[DFT (r2SCAN)] silicon mononitride [P-3m1]: magnetic moment = 0.00 μB per atom
[DFT (r2SCAN)] Cs2NSe6 [P-1]: magnetic moment = 0.00 μB per atom
[r2SCAN+U] zircon-type terbium chromate(V) (remark: 4f moments left out): magnetic moment = 0.17 μB per atom
[DFT-PBE] NbMoB4 [P6/mmm]: magnetic moment = 0.00 μB per atom
[DFT (r2SCAN)] NaCu2F6 [C2/c]: magnetic moment = 0.00 μB per atom
[rev-vdW-DF2] AgTe3 [Im-3m]: magnetic moment = 0.00 μB per atom
[r2SCAN+rVV10] bismuth orthoborate [C2]: magnetic moment = 0.00 μB per atom
[r2SCAN+U] Li3V2O5 [P-1] (remark: the magnetic order is undecided): magnetic moment = 0.10 μB per atom
[DFT (r2SCAN)] barium zinc fluoride [Cmc2_1]: magnetic moment = 0.00 μB per atom
[r2SCAN+rVV10] YNiBC [P4/nmm]: magnetic moment = 0.00 μB per atom
[DFT (r2SCAN)] Ti2MnPtSb2 [R3m] (remark: the magnetic order is undecided): magnetic moment = 0.17 μB per atom
[r2SCAN+rVV10] Rb2TaBr6 [I4/mmm]: magnetic moment = 0.00 μB per atom
[DFT (r2SCAN)] FeCoRh2 [Fm-3m]: magnetic moment = 1.89 μB per atom
[DFT (r2SCAN)] NiCoSe2 [Pmma]: magnetic moment = 0.19 μB per atom
[r2SCAN+rVV10] BiMnS2Br [C2/m]: magnetic moment = 0.00 μB per atom
[r2SCAN+U] MnFe2O4 [Imma]: magnetic moment = 0.00 μB per atom; vs measured: MnFe2O4 (Fd-3m): saturation moment per atom = 0.714 μB (extrapolated to 0 K)
[DFT (r2SCAN)] HgPt3O4 [Cmmm]: magnetic moment = 0.00 μB per atom
[hybrid DFT (HSE06)] cubic zinc hexafluorozirconate: magnetic moment = 0.00 μB per atom
[DFT-PBE] Ca2SnTe2I2 [R-3m]: magnetic moment = 0.00 μB per atom
[hybrid DFT (HSE06)] YPtSb [F-43m]: magnetic moment = 0.00 μB per atom
[r2SCAN+D4] PI4Cl3 [Cm]: magnetic moment = 0.00 μB per atom
[DFT (r2SCAN)] PtGaAl [Cmm2]: magnetic moment = 0.00 μB per atom
[r2SCAN+U] Yb2VO4 [P4_2/ncm]: magnetic moment = 0.14 μB per atom
[r2SCAN+U] MgNiPt2O6 [Cmmm]: magnetic moment = 0.00 μB per atom
[r2SCAN+rVV10] Cs3Au3P2 [R-3m]: magnetic moment = 0.00 μB per atom
[DFT (r2SCAN)] Ni2CuSi [Fm-3m]: magnetic moment = 0.00 μB per atom
[DFT (r2SCAN)] CaZn [Pm-3m]: magnetic moment = 0.00 μB per atom
[r2SCAN+rVV10] cesium tetrachloroaluminate [I-4]: magnetic moment = 0.00 μB per atom
[DFT (r2SCAN)] lanthanum yttrium sulfide [Cmcm]: magnetic moment = 0.00 μB per atom
[r2SCAN+U] CaDyV2O6 [P2_1] (remark: 4f moments left out; the magnetic order is undecided): magnetic moment = 0.30 μB per atom
[HSE06+D3] RuTcI4Cl2 [C2/m]: magnetic moment = 0.00 μB per atom
[DFT-PBE] Ba2Cd2Bi2Te [R-3m]: magnetic moment = 0.00 μB per atom